DFT results

| compound | symmetry | functional | remark | formation enthalpy [eV atom⁻¹] |
|---|---|---|---|---|
| tetragonal Ta₈Ru | I4/mmm | r2SCAN meta-GGA | - | -0.14 |
| monoclinic Zr₂NbVO₈F₂ | Cm | WC | doubtful: it includes the strain energy of another functional's geometry | -3.02 |
| monoclinic Cu₄Hf₂Se₅S | Pm | PET-MAD-S 1.6 (machine-learned potential) | - | -0.88 |
| HfTa2Te6 | C2/m | r²SCAN+D3(BJ) | - | -0.57 |
| cubic MnFe₁₁Ir₄ | Pm-3m | DFT (PBEsol) | - | 0.02 |
| monoclinic Pt₂SnGeSe₂ | P2₁ | r2SCAN meta-GGA | - | -0.61 |
| rhombohedral MgPdO₃ | R-3 | TM | - | -1.46 |
| hexagonal V₄ZnC₂S | P-6m2 | PET-MAD-S 1.6 (machine-learned potential) | - | -0.65 |